Formula & Symmetry & System & Functional & Remark & Result \\
\hline
reaction Rh(acac)* → Rh* + acac* on Si-terminated MnP-type RhSi(011) (axes b < a < c) & - & acac: acetylacetonate & RPBE//rev-vdW-DF2 & this method puts whole depositions too far uphill & reaction energy for separately adsorbed reactants and products 0.99 eV \\
the reaction Al(CH3)3F* → Al(CH3)2F* + CH3* on Mo(321) & - & - & harmonic transition-state theory on RPBE//rev-vdW-DF2 & the barrier may be far too high, as the path may not begin at the reactant's lowest pose; the path may not begin at the reactant's pose & log10 of the reverse rate constant in s⁻¹ at 300 °C, per site at unit coverages 0.6 \\
a-Si$_3$N$_4$ with 4.3 NH$_2$/nm² and 4.3 NH/nm² & - & reaction C7H5O2* + H* → C6H6 + CO2* at a full inhibitor layer of benzoic acid (bound by PhCOOH + NH2* → C7H5O2* + NH3; 4.3 per nm²), surface cell area 1.16 nm² & optB88-vdW//r²SCAN+rVV10 & r2SCAN+rVV10 missed its lab check on layers' densities and losses; its edge-sharing tetrahedra may be unusually reactive; one patch of a glass that a learned potential made; the slab has a lower form & kinetic barrier 3.66 eV; reaction energy to the adsorbed products 0.29 eV; E$_{rxn}$, separated final state 0.99 eV; desorption energy of the gaseous by-product 0.69 eV \\
AlH$_2$Cl* on γ-TiAl(110) with Al termination & - & - & RPBE//rev-vdW-DF2 & the same calculation in rev-vdW-DF2 missed its lab check on binding energies; a bond is so stretched that an adsorbate may be little more than its pieces & ΔG of adsorption at 200 °C and a pressure of 10 Pa, harmonic adsorbate model -0.28 eV; ΔG of adsorption at 300 °C and a pressure of 10 Pa, harmonic adsorbate model -0.02 eV; ΔG of adsorption at 400 °C and a pressure of 10 Pa, harmonic adsorbate model 0.23 eV \\
surface dissociation step AlH(CH$_3$)$_2$* + * → Al(CH$_3$)$_2$* + H* on Al/Ir-terminated IrAl(110) & - & - & rev-vdW-DF2 & this method missed its lab check; it probably has a faster way to split & transition-state energy referenced to the vapour-phase reactant -2.55 eV \\
pair of neutral Se and Ir atoms in vacuum & - & lowest-lying state found, measured from the free-atom dissociation limit & scalar-relativistic PBE0 & not checked against measurements; lacks spin-orbit coupling, which matters here & interaction energy at a separation of 1.8 Å -0.629 eV; interaction energy at a separation of 2 Å -3.403 eV \\
Ca-doped wurtzite ZnO with Ca on 25% of cation sites & - & (0001) film, in-plane biaxial strain -3%, a single quasi-random Zn$_{36}$Ca$_{12}$O$_{48}$ configuration & r²SCAN+rVV10 & not checked against measurements & ε$_{11}$^S (static, ⊥ c) 8.22; ε$_{zz}$ (static, z ∥ c) at constant strain 9.12 \\
InGaZnO$_4$ in a low-density amorphous state at 5.53 g/cm³ & - & 12 non-hydroxyl O atoms (those within 4 Å of the defect) at interstitial H (charge +1; as a hydroxyl; nearest metals In at 2.5 Å, Zn at 2.6 Å, In at 2.6 Å, Zn at 2.7 Å and Ga at 2.9 Å) & DFT (r2SCAN) & not checked against measurements; a learned potential made the glass; includes a lasting rearrangement of the glass; without the cell's charged background, about 0.2 eV higher per unit of positive charge & site-averaged initial-state O 1s CLBE shift relative to the same sites without the defect -0.03 eV \\
gas-phase reaction AlCl2(O2CH) → AlCl2 + O2CH & - & - & PBE0-D3(BJ) & - & d$_{reactant}$(Al-O), leaving ligand 1.890 angstrom; total Mayer-Wiberg bond order to the leaving ligand 0.78; q$_{Bader}$(leaving ligand) in the reactant -0.85 e; D$_e$ to unrelaxed fragments 567 kJ mol⁻¹ \\
gaseous IrO(OH) & - & name: hydroxooxoiridium & binary-encounter-Bethe (BEB) theory on Hartree-Fock orbitals with an ωB97M-V threshold & not checked against measurements; Hartree-Fock's electronic state may differ from DFT's & Maxwellian-averaged ionization rate coefficient at an electron temperature of 2 eV 1.6e-16 m³/s; Maxwellian-averaged ionization rate coefficient at an electron temperature of 3 eV 1.3e-15 m³/s; Maxwellian-averaged ionization rate coefficient at an electron temperature of 5 eV 9e-15 m³/s; Maxwellian-averaged ionization rate coefficient at an electron temperature of 10 eV 4.9e-14 m³/s \\
a free-standing (-101) film of 8 cation layers cut from monoclinic (P21/c) ZrO2 & - & at -1.5% biaxial strain, bare & r²SCAN on r²SCAN+rVV10 geometries & not checked against measurements & surface formation energy (mean of both faces, relative to the equally strained crystal) 1.4 J m⁻²; energy relative to the unstrained bulk monoclinic (P21/c) phase 406.2 meV per cation; energy of the corresponding bulk at the same strain with respect to unstrained monoclinic (P21/c) bulk 18.1 meV per cation; absolute difference in E$_{vac}$ between the top and bottom surfaces 0.00 eV \\
the gas-phase dissociative electron attachment e⁻ + CHClI → CClI⁻ + H & - & - & PBE0-D3(BJ)//ωB97X-D3(BJ) & not checked against measurements & thermochemical threshold at 0 K 1.82 eV \\
cubic Co & Fm-3m & freestanding 1.21 nm thick membrane with (100) surface orientation, made, 7-layer slab at 300 K, current in the [011] direction & RPBE on rescaled PBEsol geometries & not checked against measurements & width-normalized ballistic conductance 21.0 G₀/nm; ballistic conductance normalised to cross-sectional area 1.31 ×10¹⁵ S/m²; ballistic conductance per area normalized to the bulk value 0.820; σ/σ$_{bulk}$ (same constant τ) 0.868; percentage of ballistic conductance carried by majority-spin electrons 42 % \\
thermal ALD of Ni2Si on Ni-terminated δ-Ni2Si(100) (axes b < a < c) from Ni(dmap)2, then SiH2Cl2 & - & doses: 10 Pa for 2 s then 100 Pa for 10 s, with 5 s purges, dmap: 1-dimethylamino-2-propoxide & a mean-field microkinetic model on rev-vdW-DF2 (worse than guessing on published processes) & this model missed its lab check; growth from the precursor alone may be false; the model has no sink for the precursor's carbon, so any that stays limits growth; some by-products' volatility is assumed; self-limited growth, off the film's composition, with solid SiC favoured & net per-cycle Ni growth at 200 °C 0.28 atoms/nm²; net per-cycle Si growth at 200 °C 0.52 atoms/nm²; net per-cycle Ni growth at 300 °C 0.28 atoms/nm²; net per-cycle Si growth at 300 °C 0.55 atoms/nm² \\
Ru(0001)/amorphous HfO$_2$/Ru(0001) stack & - & O atom (bonded to 4 Hf at 2.05 to 2.69 Å; 2.1 Å from the defect's centre; 3.4 Å into the amorphous HfO2 from the electrode's outer plane) at an O vacancy (2.2 Å into the amorphous HfO2 from the electrode's outer plane) in a stack & PBEsol ΔSCF on r²SCAN geometries & atoms' shifts narrowly missed their lab check; one small model of the interface; the stack has a lower, rebuilt form; includes a wider rearrangement of the stack & ΔBE (O 1s, same atom, with defect minus without) 0.29 eV; O 1s core-level shift in the initial-state approximation, with respect to the same atom in the absence of the defect 0.46 eV; ΔE$_B$^final(O 1s), screening term only, vs. the same atom without the defect -0.17 eV \\
aqueous equilibrium [FeF3(H2O)2]⁻ + F⁻ ⇌ [FeF4]²⁻ + 2 H2O & - & - & ωB97M-V/SMD//B3LYP-D4 with no outer waters & this method missed its lab check; the method's mean absolute error on like measurements is 8.1 log units & log₁₀ K$_{bind}$ (25 °C) 8.9; Δ$_r$G⦵(25 °C) -50.8 kJ mol⁻¹ \\
a-InGaO (In:Ga = 1:2) & - & O atom (bonded to 3 Ga at 1.83 to 1.89 Å), defect-free, melt-quenched sample 2 & HSE06 on r²SCAN geometries & such values missed their lab check; a learned potential made the glass & ¹⁷O NMR quadrupolar coupling parameter C_Q 5.79 MHz \\
zinc-blende AlAs & F-43m & interstitial Ni, in the growth that favours it most, with chemical potentials relative to the elements of -0.35 eV for Ni & r²SCAN with HSE06 band edges & a lower state may be missing; not checked against measurements & defect formation energy ΔH$_D$,q (q = +2, E$_F$ = E$_V$) 1.12 eV; defect formation energy ΔH$_D$,q (q = +1, E$_F$ = E$_V$) 1.06 eV; defect formation energy ΔH$_D$,q (q = 0, E$_F$ = E$_V$) 1.67 eV; defect formation energy ΔH$_D$,q (q = -2, E$_F$ = E$_V$) 6.48 eV; formation energy (E$_F$ = E$_g$/2) 1.67 eV \\
dissociation of adsorbed SiHCl into SiCl* and H* on Si-terminated Mo$_3$Si(110) & - & - & rev-vdW-DF2 & not checked against measurements & reaction energy for separately adsorbed reactants and products 0.21 eV \\
O3 adsorbed on Rh(111) precovered with 6.0 O per nm² & - & 1.01 nm² cell & r²SCAN+rVV10//rev-vdW-DF2 & the same calculation in rev-vdW-DF2 missed its lab check on clean surfaces; an adsorbed state may be short-lived; it may split as it lands; the slab's lower magnetic state isn't used & adsorption energy, with more negative values meaning stronger binding -2.64 eV \\
the gas-phase dissociative electron attachment e⁻ + RhH3 → RhH2 + H⁻ & - & - & r²SCAN-D4//ωB97X-D3(BJ) & not checked against measurements & thermochemical threshold at 0 K 2.25 eV \\
the gas-phase dissociative electron attachment e⁻ + AsH2Et → AsH2⁻ + C2H5 & - & - & r²SCAN-D4//ωB97X-D3(BJ) & not checked against measurements & thermochemical threshold at 0 K 1.17 eV \\
the gas-phase dissociative electron attachment e⁻ + ScFCl2 → ScFCl⁻ + Cl & - & - & PBE0-D3(BJ)//ωB97X-D3(BJ) & not checked against measurements & thermochemical threshold at 0 K 3.96 eV \\
gas-phase addition Mo((CH3)3CN)2(N(CH3)2)2 + H2O → Mo((CH3)3CNH)((CH3)3CN)(N(CH3)2)2(OH) & - & - & ωB97M-V//ωB97X-D3(BJ) & not checked against measurements & enthalpy of reaction at 298 K -13.0 kJ mol⁻¹; free enthalpy of reaction Δ$_r$G at 100 °C and 1 bar 53.0 kJ mol⁻¹; free enthalpy of reaction Δ$_r$G at 200 °C and 1 bar 69.9 kJ mol⁻¹; free enthalpy of reaction Δ$_r$G at 300 °C and 1 bar 86.5 kJ mol⁻¹; free enthalpy of reaction Δ$_r$G at 400 °C and 1 bar 102.9 kJ mol⁻¹ \\
vacant O site near the boundary between non-crystalline HfO$_2$ and non-crystalline In$_3$GaZn$_2$O$_8$ & - & site in the amorphous In$_3$GaZn$_2$O$_8$ film, 2.9 Å off interface 1, bonds to 2 gallium and 2 indium & hybrid DFT (HSE06) & one site in one model; one charge is only metastable; the glass itself may hold the carrier; includes a wider rearrangement of the stack; not converged with the cell's size; a lower structure may be missing; this method missed its lab check & thermodynamic transition level ε(+2/0) relative to the valence band maximum of amorphous In$_3$GaZn$_2$O$_8$ 2.60 eV; E$_C$ − E$_t$ (+2/0, a-In$_3$GaZn$_2$O$_8$) -0.34 eV; thermodynamic transition level ε(+2/0) relative to the valence band maximum of amorphous HfO$_2$ 2.90 eV; E$_C$ − E$_t$ (+2/0, a-HfO$_2$) 2.65 eV \\
gadolinium- and silicon-doped Pca2_1 HfO$_2$ with the two dopants on 6.25% and 3.12% of the cation sites respectively and 1.56% of the O sites vacant for charge compensation & - & zero external stress, single Hf$_{29}$Gd$_2$SiO$_{63}$ SQS cell, concerted ferroelectric switching by O migration across the cation layers via Pbcm & r²SCAN+rVV10 & 4f levels left out & volume per cation site (TS) 32.69 Å3; calculated energy band gap (at the transition state) 4.2 eV \\
GaN (wurtzite, P6_3mc) & - & (0001)-oriented film, ε = -3% (biaxial), monodomain & DFT (r2SCAN) & not checked against measurements & e33 0.43 C/m²; e31 -0.71 C/m²; e15 -0.45 C/m²; clamped-film piezoelectric coefficient e$_{31}$,f -0.81 C/m² \\
the gas-phase reaction Al(CH3CH(CH3)O)(CH3)2 + Si(NH2)(OSiH3)3 → Al(NHSi(OSiH3)3)(CH3CH(CH3)O)(CH3) + CH4 & - & second reactant: a molecular model of an amino group on oxide; surface modeled: silicon oxynitride & r²SCAN-D4//ωB97X-D3(BJ) & not checked against measurements; the new group bends back onto the metal, which a surface may not allow & enthalpy of reaction at 298 K -136.5 kJ mol⁻¹ \\
the gas-phase dissociative ionization e⁻ + LaBr2 → LaBr⁺ + Br + 2 e⁻ & - & - & PBE0-D3(BJ)//ωB97X-D3(BJ) & not checked against measurements & thermochemical threshold at 0 K 10.23 eV \\
Gd-doped wurtzite GaN with Gd on 16.7% of cation sites & - & 0 GPa, Ga$_{40}$Gd$_8$N$_{48}$ quasirandom supercell, single configuration & hybrid DFT (HSE06) & not checked against measurements & piezoelectrically stiffened longitudinal sound velocity along the c axis 6.76 km s⁻¹ \\
bilayer α-In$_2$Se$_3$ (tetrahedral sides facing each other) sliding from AcBbA BcCaB to AcBbA CaAbC stacking & - & +2% equibiaxial strain, bottom-up stacking notation, uppercase anions & rev-vdW-DF2 & not checked against measurements; a layer's own planes slip at some shifts, so it may keep its form only by symmetry; sensitive to the choice of valence shells; a change to the β form may be easier than sliding & barrier to relative in-plane translation of the layers 23.51 meV per unit cell; barrier height per unit area along the sliding path 1.586 meV/Å^2 \\
amorphous oxide with a metal composition of In:Ga:Zn = 1:3:2 & - & O atom (bonded to 3 Ga; 3.02 Å from the defect) at an O vacancy holding one H (charge -1; as H on metal; the missing O was bonded to 1 In, 1 Ga and 2 Zn; nearest metals Zn at 1.4 Å, Ga at 1.6 Å, Zn at 2.3 Å, In at 2.4 Å and Ga at 3.4 Å) & DFT (r2SCAN) & such values missed their lab check; a learned potential made the glass; it may ionize in a larger cell; metals trap two of the electrons, and in HSE06 such forms are almost never as stable as charge +1 & ¹⁷O NMR quadrupolar coupling parameter C_Q 5.87 MHz; η (EFG) 0.23 \\